First-principles data

At the r²SCAN+rVV10 level, NO adsorbed on hydroxylated bixbyite In₂O₃(111) with 3.4 × 10¹⁴ bridging OH per cm² (associative (non-dissociative) adsorption at 0.56 nm⁻²) shows a shortest bond from adsorbate N to surface In of 2.61 Å and a largest change in N-O bond length on adsorption of 0.004 Å.